Computed values

single In atom on S-deficient freestanding monolayer 1T-HfS2, with a closest pair of S atoms removed from the top and bottom surfaces (relaxed adsorption geometry) was studied in r2SCAN+rVV10, where its shortest In-S distance equals 3.05 Å.